Computed values

| compound | space group | functional | remark | result |
|---|---|---|---|---|
| P-42m AgIn$_5$Se$_8$(001) on top of Pm-3m BaSnO$_3$(100) | - | r2SCAN+rVV10 | - | interfacial work of separation 0.728 J/m^2; shortest interfacial contact distance 2.39 Å; interface dipole -0.316 eV |
| P6$_3$/mmc MoSe$_2$(0001) on top of Fm-3m Ba$_2$MgWO$_6$(111) | - | r2SCAN+rVV10 | - | interfacial work of separation 0.459 J/m^2; shortest interfacial contact distance 3.03 Å; interface dipole 0.320 eV |
| Fm-3m NbN(100) on top of F-43m ErNiSb(100) | - | r2SCAN+rVV10 | - | shortest interfacial contact distance 1.84 Å; interface dipole -0.437 eV |
| P4/mbm Ta$_3$B$_2$(100) on top of C2/m Nb$_6$C$_5$(11-1) | - | r2SCAN+rVV10 | - | interfacial work of separation 4.26 J/m^2; shortest interfacial contact distance 2.07 Å; junction contact potential -0.193 eV |
| Fm-3m Pt(111) on top of Pm-3m LiTl(111) | - | r2SCAN+rVV10 | - | interfacial work of separation 3.17 J/m^2; shortest interfacial contact distance 2.49 Å; junction contact potential 2.62 eV |
| P4/mmm MnPd(001) on top of Fm-3m PbS(100) | - | r2SCAN+rVV10 | this method failed a lab check: work of separation | interfacial work of separation 1.33 J/m^2 |
| interface of Al$_x$Ga$_{1-x}$As (x = 0.125) with GaAs$_{1-x}$P$_x$ (x = 0.5) (substrate: GaAs(001)) | - | HSE06 with spin–orbit coupling | - | conduction band lineup (second layer measured from the first layer) 0.221 eV; valence band lineup (first layer measured from the second layer) 0.0741 eV; computed energy gap of the first layer 1.44 eV; computed energy gap of the second layer 1.73 eV |
| P6$_3$/mmc InSe(0001) grown on I4/mmm Dy$_2$O$_2$Te(102) | - | r2SCAN+rVV10 with HSE06 band edges | 4f levels left out | valence band lineup (film measured from the substrate) -1.31 eV; conduction band lineup (film measured from the substrate) -1.86 eV |
| Fm-3m Au(100) on top of P-43m Cu$_3$TaSe$_4$(100) | - | r2SCAN+rVV10 | - | shortest interfacial contact distance 2.60 Å |
| BeNaSb | P6$_3$/mmc | r2SCAN | - | energy released on reaction with solid magnesium 1.08 eV per Mg atom; weight gain in the first step of magnesium uptake 15.8 % |
| R-3m AgInO$_2$(01-12) on top of F-43m SiC(110) | - | r2SCAN+rVV10 | - | interfacial work of separation 2.48 J/m^2; shortest interfacial contact distance 1.65 Å; interface dipole -0.849 eV |
| GaAs/Al0.4375Ga0.5625As0.1875P0.8125 on GaAs(001) | - | HSE06 with spin–orbit coupling | - | conduction band lineup (second layer measured from the first layer) 0.0145 eV; valence band lineup (first layer measured from the second layer) 0.486 eV; computed energy gap of the first layer 1.30 eV; computed energy gap of the second layer 1.80 eV |
| P4$_2$/mnm IrO$_2$(110) on top of Pnnm PtO$_2$(110) | - | r2SCAN+rVV10 | this method failed a lab check: work of separation | interfacial work of separation 3.75 J/m^2 |
| Im-3m Mo(110) on P42/mnm MgF2(100) | - | r2SCAN+rVV10 with HSE06 band edges | this method failed a lab check: a barrier's change between two metals on one substrate | barrier height Φ$_{Bn}$ 2.79 eV; barrier height Φ$_{Bp}$ 6.84 eV |
| 1L-Bi$_2$Te$_2$Se/1L-InSe | - | r2SCAN+rVV10 with HSE06 band edges | this method failed a lab check: barrier for holes | valence band lineup (bottom layer measured from the top layer) -0.776 eV |
| SnGa$_2$MgN$_4$ | I-42m | r2SCAN+rVV10 | - | weight gain in the first step of magnesium uptake 14.4 % |
| 1L-CH/1L-BiOI | - | r2SCAN+rVV10 with HSE06 band edges | unreliable, as it has next to no gap; this method failed a lab check: barrier for holes | valence band lineup (bottom layer measured from the top layer) -1.10 eV |
| 1L-MgI$_2$/1L-GaS | - | HSE06 with r2SCAN's spin-orbit shift | - | computed energy gap of the bottom layer 3.30 eV; computed energy gap of the top layer 4.25 eV |
| Rh(111)/MgTiO$_3$(0001) | - | r2SCAN+rVV10 | - | interface spacing 2.22 Å |
| In0.0625Al0.1875Ga0.75Sb/AlSb on Al0.5625Ga0.4375Sb(001) | - | HSE06 with spin–orbit coupling | - | conduction band lineup (second layer measured from the first layer) 0.386 eV; valence band lineup (first layer measured from the second layer) 0.382 eV; computed energy gap of the first layer 0.737 eV; computed energy gap of the second layer 1.50 eV |
| P3121 Te(10-10) on R-3m CuCrO2(1-102) | - | r2SCAN+rVV10 with HSE06 band edges | - | valence band lineup (film measured from the substrate) 0.824 eV; conduction band lineup (film measured from the substrate) -2.02 eV |
| P4/nmm CuMnAs(001) on top of R-3m CdCN$_2$(01-12) | - | r2SCAN+rVV10 | this method failed a lab check: work of separation | interfacial work of separation 1.25 J/m^2 |
| Fm-3m Ni(111)/C2/c SnNb$_2$O$_6$(001) Schottky contact | - | r2SCAN+rVV10 with HSE06 band edges | this method failed a lab check: a barrier's change between two metals on one substrate | barrier height Φ$_{Bn}$ 0.610 eV; barrier height Φ$_{Bp}$ 1.87 eV |
| Heusler InTiPd$_2$ | - | r2SCAN | - | magnetic moment 0.00 μB/atom |